1. Hf2Si on top of Si (110), with segregated Sc: r2SCAN with HSE06 band edges (remark: this method failed its lab check) electron barrier 0.22 eV, hole barrier 0.90 eV
2. Mo2S3 on top of β-Ga2O3 (100): r2SCAN meta-GGA interface energy 0.50 J/m²
3. Zr/a-SiO2: r2SCAN meta-GGA (remark: a learned potential made the glass) effective work function 3.690 eV, work function of the parted electrode 3.428 eV, unrelaxed work of separation 2.967 J/m²
4. Cu2GeSe3 (010) contacted by ZrRu (110): r2SCAN+rVV10 with HSE06 band edges (remark: this method failed a lab check: a barrier's change between two metals on one substrate) electron barrier -0.14 eV, hole barrier 0.62 eV